Computed values

1. Hf2ZrSiO8 (I-4): MACE-MPA-0+D3(BJ) (machine-learned potential) V/N 10.7 Å^3/atom
2. zinc-blende ScN (F-43m), Mg substituting for Sc, 12.5% Mg: DFT-LDA net spin magnetisation per cell 0.990 μB, max. atomic spin moment m_s 0.116 μB